DFT results

Task: estimate the r2SCAN result for a Ni-for-Fe substitution in Fe1 Mn3 Si4 Y2 in P-4m2, no. 115 (1 out of 4).
Answer: DOS within ~0.4 eV of E_F 0.529 states/eV per atom, spin polarization near the Fermi level -7.88 %, M_tot per cell 32.76 μ_B and maximum local spin moment 2.861 μ_B

Task: estimate the HSE06 result for the (110) surface of ZnPo in F-43m (11.1 Å film).
Answer: ⟨d_NN⟩ 2.711 Å, vertical distance between the film's topmost and bottommost nuclei 9.382 Å and smallest interatomic separation 2.687 Å

Q: What does PBEsol give for the (110) surface of In2Ge in Fm-3m (7.2 Å film)?
A: The workfunction is 4.17 eV.

Q: What does PBEsol give for Y6MgZn3Ga2 in Cm?
A: The average volume per atom is 22.5 Å³ per atom.

Q: What does r²SCAN-L give for neutral Zr on the Ta site in Ta2 Zr1 in Fd-3m, no. 227 (zirconium-rich, 24 atoms/cell) (remark: doubtful: it includes the strain energy of another functional's geometry)?
A: The E_form is 0.75 eV.

Task: estimate the MACE-MPA-0 (machine-learned potential) result for the (010) face of Pt3 Ti2 in Cmcm, no. 63 (film thickness 4.7 Å).
Answer: surface energy per unit area 1.29 J m⁻²

Task: estimate the r²SCAN+rVV10 result for the (10-11) face of Ir4 Ni1 in R-3m, no. 166 (film thickness 7.0 Å).
Answer: DOS within ~0.2 eV of E_F 1.349 states/eV per atom

Q: What does HSEsol give for the (100) surface of NaAgF2 in C2/m (10.9 Å film)?
A: The CBM depth below vacuum is 3.30 eV.

Q: What does HSE06 give for B substituting for Ge (site 1 of 3) in CaGe2O5 in P-1 (1 in 8)?
A: The theoretical energy separation between the highest filled and lowest empty states is 2.269 eV, the M_tot per cell is 1 μ_B and the maximum local spin moment is 0.510 μ_B.

Q: What does PET-OMAD-S (machine-learned potential) give for ordered AlP0.6Sb0.4 in Imm2, no. 44 (remark: without LO-TO splitting)?
A: The top zone-centre optical mode is 421 1/cm.

Q: What does MS-PBEl give for the (100) surface of KNa4I5 in I4/mmm (9.3 Å film)?
A: The CBM depth below vacuum is 1.67 eV.

Q: What does rMS-RPBEl give for ordered ScTe0.75Se0.25 in Pm-3m, no. 221?
A: The average volume per atom is 24.6 Å³ per atom.

Q: What does r²SCAN+D3(BJ) give for I2 Pd1 Te1 in P2_1/m, no. 11 (remark: doubtful: this method may have relaxed the cell to another structure than the given one)?
A: The DOS within ~0.2 eV of E_F is 0.072 states/eV per atom.

Task: estimate the PBEsol result for the (001) face of Ni3 V2 in Cmcm, no. 63 (film thickness 6.1 Å).
Answer: ⟨d_NN⟩ 2.391 Å, vertical distance between the film's topmost and bottommost nuclei 3.995 Å and smallest interatomic separation 2.377 Å

Task: estimate the PBEsol result for the (110) surface of CaIn2SnBi2 in Pmc21 (8.6 Å film) (remark: doubtful: the cells may differ in a second way, such as a distortion that only some of them made, so their differences needn't come from the stated change).
Answer: surface energy per unit area 0.45 J m⁻²

Q: What does HSE06 give for the (100) face of In2 Nb5 in C2/m, no. 12 (film thickness 14.9 Å)?
A: The theoretical bandgap is 0.00 eV.